DFT results

Task: estimate the PBE0-D3(BJ) result for gaseous V(SMe)4.
Answer: d(V-S), centre to ligand 2.202 Å, intrinsic atomic orbital charge on the central V 0.91 e and Q_Bader of the central V 1.59 e

Q: What does ωB97X-D3(BJ) give for gaseous V(SH)3⁻ (quartet, anion of: tris(sulfanyl)vanadium)?
A: The distance between the central V atom and a coordinating S atom is 2.369 Å, the smallest angle between two V–S bonds at the same V atom is 119 degrees and the largest sulfur–vanadium–sulfur bond angle is 121 degrees.